Calculated properties

Compound & Space group & Method & Electronic DOS in a window of about ±0.4 eV centered on the Fermi energy [states/eV per atom] \\
\hline
PtIn5 & I4/mcm & vdW-DF-C09 & 0.289 \\
AgCu2 & Cm & LDA & 0.290 \\